According to a fit to the RPA's screening (on r2SCAN's bands), double perovskite Cs2KBiCl6 has an inverse screening length of 1.20 Å⁻¹. According to HSE06, Hg2As3F (C2/c, No. 15) has a calculated E_g (direct) of 1.71 eV. According to r2SCAN, RaAgAu (P-6m2, No. 187) has a mass density of 9.57 g cm⁻³, a signed distance to the hull of all other phases (positive above) of -9 meV atom⁻¹, an E_coh of 3.10 eV atom⁻¹ and a DOS at E_F of 0.29 per eV per atom. According to r2SCAN, LiGaTeCl2 (Pmn2_1, No. 31) has a mass density of 3.35 g cm⁻³, a signed distance to the hull of all other phases (positive above) of 39 meV atom⁻¹ and an E_coh of 3.16 eV atom⁻¹. According to r2SCAN, BaIn4P4 (P-3m1, No. 164) (temperature: 300) has a phonon MFP at 50% of cumulative κ_L at 300 K from the Boltzmann transport equation with r2SCAN of 90.3 nm. At the PBE level, LuSe3 (Cmcm) shows a volume of 24.6 Å^3/atom. At the r2SCAN+rVV10 level, NaMg2GeN2 (P2_1/m, No. 11) shows a volume of 15.2 Å^3/atom. According to HSE06, BaPb2F6 (I4/mmm, No. 139) has a calculated E_g (direct) of 6.06 eV.